DFT results

At the DFT-LDA level, monoclinic ZrO2 of space group P21/c doped with Y at a 6.25% cation-site fraction and F at a 3.12% anion-site fraction (stress-free, one quasi-random Zr30Y2O62F2 cell) (remark: not checked against measurements) shows a pseudocubic lattice parameter, shortest axis of 5.111 Å, an intermediate pseudocubic lattice constant of 5.186 Å and a longest cell edge in the pseudocubic setting of 5.265 Å.
At the GGA-PBEsol level, the tetragonal polymorph of Hf0.5Zr0.5O2 (P42/nmc) (clamped to the polar phase's (011) plane at -3% biaxial strain, in its own lowest orientation, one quasi-random Hf16Zr16O64 cell) (remark: not checked against measurements; the tetragonal cell is distorted, and is tetragonal only on average) shows a pseudocubic lattice parameter, shortest axis of 5.085 Å, an intermediate pseudocubic lattice constant of 5.133 Å and a longest cell edge in the pseudocubic setting of 5.375 Å.
According to GGA-PBEsol, Hf0.5Zr0.5O2 in the orthorhombic Pbcn structure with 3.12% Zn on the cation sublattice and 1.56% charge-compensating vacancies on the O sublattice (stress-free, one quasi-random Zr16Hf15ZnO63 cell) (remark: not checked against measurements) has a pseudocubic lattice parameter, shortest axis of 4.959 Å, an intermediate pseudocubic lattice constant of 5.191 Å and a longest cell edge in the pseudocubic setting of 5.662 Å.
According to DFT-LDA, non-polar orthorhombic (Pbcn) HfO2 with Lu on 12.5% of the cation sites and Ta on 12.5% of the cation sites (stress-free, one quasi-random Hf24Lu4Ta4O64 cell) (remark: not checked against measurements) has a pseudocubic lattice parameter, shortest axis of 4.886 Å, an intermediate pseudocubic lattice constant of 5.155 Å and a longest cell edge in the pseudocubic setting of 5.649 Å.
At the DFT-LDA level, Ce-doped t-ZrO2 (P42/nmc, 6.25% Ce on cation sites) (clamped to the polar phase's (001) plane at -1% biaxial strain, in its own lowest orientation, one quasi-random Zr30Ce2O64 cell) (remark: not checked against measurements) shows a pseudocubic lattice parameter, shortest axis of 4.993 Å, an intermediate pseudocubic lattice constant of 5.064 Å and a longest cell edge in the pseudocubic setting of 5.177 Å.
At the r²SCAN level, monoclinic (P21/c) ZrO2 with C on 6.25% of the cation sites (stress-free, one quasi-random Zr30C2O64 cell) (remark: not checked against measurements) shows a pseudocubic lattice parameter, shortest axis of 5.182 Å, an intermediate pseudocubic lattice constant of 5.188 Å and a longest cell edge in the pseudocubic setting of 5.343 Å.
According to r²SCAN, tetragonal (P42/nmc) ZrO2 with Ge on 6.25% of the cation sites (clamped to the polar phase's (001) plane at -1% biaxial strain, in its own lowest orientation, one quasi-random Zr30Ge2O64 cell) (remark: not checked against measurements) has a pseudocubic lattice parameter, shortest axis of 5.003 Å, an intermediate pseudocubic lattice constant of 5.104 Å and a longest cell edge in the pseudocubic setting of 5.265 Å.
At the r2SCAN+rVV10 level, the P21/c monoclinic phase of Hf0.5Zr0.5O2 with Gd dopants on 6.25% of cation sites and Ta co-dopants on 6.25% (stress-free, one quasi-random Hf14Zr14Gd2Ta2O64 cell) (remark: not checked against measurements) shows a pseudocubic lattice parameter, shortest axis of 5.122 Å, an intermediate pseudocubic lattice constant of 5.223 Å and a longest cell edge in the pseudocubic setting of 5.281 Å.